First-principles data

ScInSnAl [P-1]
functional: HSE06
density of states N(E) averaged over approximately EF ± 0.4 eV: 0.367 states/eV per atom

tetragonal Al1 In3 Mg2 Y6 [I4mm, #107], using the Y6Zn2AlIn3 cell parameters
functional: PBEsol
density of states N(E) averaged over approximately EF ± 0.4 eV: 0.655 states/eV per atom

tetragonal Ge4 Mo1 W1 [P4/mmm, #123]
functional: rMS-RPBEl
density of states N(E) averaged over approximately EF ± 0.4 eV: 0.246 states/eV per atom

B1 vanadium carbide
functional: r²SCAN
density of states N(E) averaged over approximately EF ± 0.4 eV: 0.544 states/eV per atom
highest Gamma-point phonon wavenumber of the calculated cell: 646.8 cm^-1

monoclinic Cr1 N1 Y2 [C2/m, #12]
functional: PBEsol
density of states N(E) averaged over approximately EF ± 0.4 eV: 0.795 states/eV per atom
spin polarization around the Fermi energy: -3.50 %
highest Gamma-point phonon wavenumber of the calculated cell: 411.1 cm^-1
largest atomic spin magnetic moment: 3.549 Bohr magnetons

tetragonal Al3 Fe2 Ir1 [P4/mmm, #123]
functional: HSE06
density of states N(E) averaged over approximately EF ± 0.4 eV: 0.229 states/eV per atom
spin polarization around the Fermi energy: -27.13 %
largest atomic spin magnetic moment: 2.681 Bohr magnetons

K3MgCoBiO6 [C2]
functional: PBEsol
density of states N(E) averaged over approximately EF ± 0.4 eV: 0.314 states/eV per atom
spin polarization around the Fermi energy: -57.94 %
largest atomic spin magnetic moment: 2.640 Bohr magnetons

FeTaTe3 [P21/m]
functional: r²SCAN+D3(BJ)+SOC
density of states N(E) averaged over approximately EF ± 0.4 eV: 0.500 states/eV per atom
largest atomic spin magnetic moment: 2.693 Bohr magnetons
highest atom-resolved orbital moment mL in absolute value: 0.099 Bohr magnetons

Pd4Al3 [Immm]
functional: HISS
density of states N(E) averaged over approximately EF ± 0.4 eV: 0.281 states/eV per atom

Sn2WMoTe8 [P3m1]
functional: r²SCAN+SOC
density of states N(E) averaged over approximately EF ± 0.4 eV: 0.371 states/eV per atom

BaMgN4 [C2]
functional: r²SCAN
density of states N(E) averaged over approximately EF ± 0.4 eV: 0.522 states/eV per atom
highest Gamma-point phonon wavenumber of the calculated cell: 1577 cm^-1

orthorhombic Co6 Sn3 Ti2 Zr1 [Immm, #71]
functional: r²SCAN+rVV10
density of states N(E) averaged over approximately EF ± 0.4 eV: 0.256 states/eV per atom
spin polarization around the Fermi energy: 63.11 %
largest atomic spin magnetic moment: 1.258 Bohr magnetons

tetragonal Co1 Fe2 Ni1 P4 Pd4 [I-42m, #121]
functional: r²SCAN
density of states N(E) averaged over approximately EF ± 0.4 eV: 0.364 states/eV per atom

monoclinic Hf3 S6 Se2 Ta1 [C2/m, #12]
functional: MN12-SX
density of states N(E) averaged over approximately EF ± 0.4 eV: 0.301 states/eV per atom

tetragonal Cu4 Sc1 Ti1 Zr6 [I4mm, #107], +1.2% (001) biaxial strain
functional: r²SCAN+SOC
density of states N(E) averaged over approximately EF ± 0.4 eV: 0.720 states/eV per atom

cubic lanthanum dihydride
functional: HSE06
density of states N(E) averaged over approximately EF ± 0.4 eV: 0.247 states/eV per atom